First-principles data

Compound; Space group; System; Theory; Result
TiTaC₂; R3̄m; in the HfTaC₂ lattice; PBEsol; "density of states within about 0.2 eV of the Fermi level 0.330 states/eV per atom; mean Fermi velocity 6.293 10⁵ m/s"
L21-TiNi₂Al; -; -; BLYP; "density of states within about 0.2 eV of the Fermi level 0.890 states/eV per atom; mean Fermi velocity 3.075 10⁵ m/s"
Sr₂CuO₂Br₂; I4/mmm; uniaxial strain ∥ [001]: +0.75%; PBE+D3(BJ); "density of states within about 0.2 eV of the Fermi level 0.127 states/eV per atom; energy relative to the unstrained cell -0.053 meV/atom"
SrAl₂Si₂; P3̄m1; under biaxial strain of -1.5% in the (0001) plane; PBE+D3(BJ); density of states within about 0.2 eV of the Fermi level 0.102 states/eV per atom